a free-standing (100) film of 6 cation layers cut from cubic (fluorite, Fm-3m) CeO2, in-plane lattice relaxed, with areas as cut, bare
functional: r2SCAN+rVV10
remark: this method missed its lab check
cation interlayer relaxation Δd_1,2 vs. bulk (counted from the surface inward, top and bottom averaged): -0.6 %
cation interlayer relaxation Δd_2,3 vs. bulk (counted from the surface inward, top and bottom averaged): 1.5 %
cation interlayer relaxation Δd_3,4 vs. bulk (counted from the surface inward, top and bottom averaged): -0.4 %

freestanding Hf0.5Zr0.5O2 membrane with (001) faces and 6 cation layers, derived from the polar oIII polymorph (Pca2_1), polar axis c, Hf and Zr in alternate planes, with 1 × (O replaced by N on the positive face and H⁺ added on the negative face) per 26 Å² cell
functional: r2SCAN+rVV10
remark: not checked against measurements
Δd_1,2/d_bulk (cation layers counted from the positive-polarization face): -12.8 %
Δd_2,3/d_bulk (cation layers counted from the positive-polarization face): 1.6 %
Δd_3,4/d_bulk (cation layers counted from the positive-polarization face): -0.8 %

antipolar Pbca ZrO2 (100) slab in vacuum (6 cation layers), indexed using lattice parameters 10.1, 5.3 and 5.1 Å, applied biaxial strain of -3%, nothing adsorbed
functional: r2SCAN+rVV10
remark: this method missed its lab check; it may have no barrier to the lower form; only metastable
percentage change from bulk in the separation of cation layers 1 and 2 (labelled from the surface whose vacuum level is higher): 12.1 %
percentage change from bulk in the separation of cation layers 2 and 3 (labelled from the surface whose vacuum level is higher): 0.6 %
percentage change from bulk in the separation of cation layers 3 and 4 (labelled from the surface whose vacuum level is higher): 0.1 %
percentage change from bulk in the separation of cation layers 4 and 5 (labelled from the surface whose vacuum level is higher): 0.1 %
percentage change from bulk in the separation of cation layers 5 and 6 (labelled from the surface whose vacuum level is higher): 9.8 %

freestanding (101)-oriented tetragonal HfO2 (P42/nmc) thin film with a thickness of 8 cation layers, hkl in the 3.6 × 3.6 × 5.2 Å cell setting, 4 H2O/45 Å² adsorbed on each face
functional: r2SCAN+rVV10
remark: not checked against measurements; it may have no barrier to the lower form; only metastable
cation interlayer relaxation Δd_1,2 vs. bulk (counted from the surface inward, top and bottom averaged): 1.1 %
cation interlayer relaxation Δd_2,3 vs. bulk (counted from the surface inward, top and bottom averaged): 0.4 %
cation interlayer relaxation Δd_3,4 vs. bulk (counted from the surface inward, top and bottom averaged): 0.2 %
cation interlayer relaxation Δd_4,5 vs. bulk (counted from the surface inward, top and bottom averaged): 0.1 %

P-3m1 hexagonal La2O3 (10-11) film, free-standing, 6 cation layers, 2×1 slab with HF adsorbed on both sides, 3 per 55 Å² on each, indexed to a 3.9 × 3.9 × 6.1 Å cell
functional: r2SCAN+rVV10
remark: not checked against measurements
cation interlayer relaxation Δd_1,2 vs. bulk (counted from the surface inward, top and bottom averaged): 5.1 %
cation interlayer relaxation Δd_2,3 vs. bulk (counted from the surface inward, top and bottom averaged): -2.3 %
cation interlayer relaxation Δd_3,4 vs. bulk (counted from the surface inward, top and bottom averaged): 1.1 %